Simulation summary

We ran HSE06 on Au6Sn5 (C2/c) and found that its computed energy band gap is 0.00 eV.